Simulation summary

A neutral magnesium interstitial (Mg_{i}) in MgSi2 [R-3m, rhombohedral] (Mg-rich limit, 48-atom supercell) was studied in MACE-MPA-0 (machine-learned potential), where its formation energy equals 1.22 eV.
Within DFT (LDA), a neutral missing phosphorus atom (VP) (site 1 of 5) in AlIn4P5 [Cm, monoclinic] (30-atom supercell, referenced to the pure elements) (remark: doubtful: it includes the strain energy of another functional's geometry) is found to have a formation energy of 2.63 eV.
Within MACE-MPA-0 (machine-learned potential), neutral antisite arsenic on the indium sublattice (AsIn) (next to 1 As and 3 Sb) in CuPt-ordered In2AsSb (28-atom supercell, referenced to the pure elements) is found to have a formation energy of 1.03 eV.
Within DFT-PBE, a neutral missing tellurium atom (VTe) in SnPbSTe [R3m, rhombohedral] (28-atom supercell, referenced to the pure elements) is found to have a formation energy of 1.98 eV.
A neutral tungsten interstitial (W_{i}) in WNbTe4 [P-6m2, hexagonal] (24-atom supercell, referenced to the pure elements) was studied in MACE-MPA-0 (machine-learned potential) (remark: doubtful: it includes the strain energy of another functional's geometry), where its formation energy equals 2.71 eV.
A neutral missing nitrogen atom (VN) (next to 6 Ti) in Ti4HfN5 [C2/m, monoclinic] (30-atom supercell, referenced to the pure elements) was studied in PET-OMat-S (machine-learned potential), where its formation energy equals 2.97 eV.
Within rev-vdW-DF2, a neutral Te vacancy (next to 6 Ge) in Ge2Sc2Te5 [P-3m1] (36-atom cell, from the pure elements) is found to have a formation energy of 2.40 eV.
A neutral O interstitial in monoclinic ZrO2 [P21/c] (24-atom cell, Zr-rich) was studied in DFT-r2SCAN (remark: doubtful: it includes the strain energy of another functional's geometry), where its formation energy equals 7.21 eV.
Within SevenNet-l3i5 (machine-learned potential), a neutral tellurium interstitial (Te_{i}) in Cd2STe [R3m, rhombohedral] (28-atom supercell, referenced to the pure elements) is found to have a formation energy of 1.21 eV.
A neutral missing carbon atom (VC) in Hf2CSn MAX phase [P63/mmc, hexagonal] (32-atom supercell, referenced to the pure elements) was studied in PW91 (remark: doubtful: it includes the strain energy of another functional's geometry), where its formation energy equals 3.36 eV.
A neutral Li interstitial in PbSiC2 [R3m] (under -1% of biaxial strain in the (0001) plane (on the ordered crystal's own axes), 28-atom cell, from the pure elements) was studied in PET-OMAD-S (machine-learned potential), where its formation energy equals -0.10 eV.
A neutral missing germanium atom (VGe) (site 1 of 3) in SiGe3S4Se4 [P1, triclinic] (36-atom supercell, referenced to the pure elements) was studied in PET-OMat-S (machine-learned potential), where its formation energy equals 2.74 eV.
Within DFT-PBE, a neutral missing lead atom (VPb) in PbS [I4/mmm, tetragonal] (biaxially strained by +2.25% in the (001) plane, supercell of 32 atoms, lead-rich) is found to have a formation energy of 2.64 eV.
A neutral missing silicon atom (VSi) (site 1 of 2) in SiO2 [P-1, triclinic] (O-rich limit, 36-atom supercell) was studied in DFT-PBEsol, where its formation energy equals 7.49 eV.
Within LAK, a neutral missing selenium atom (VSe) in stannite SnHgCu2Se4 [I-42m, tetragonal] (32-atom supercell, referenced to the pure elements) (remark: doubtful: it includes the strain energy of another functional's geometry) is found to have a formation energy of 1.00 eV.
Within DFT-PBE, a neutral missing phosphorus atom (VP) (5-fold site) in β-WP2 (P-rich limit, 36-atom supercell) is found to have a formation energy of 3.11 eV.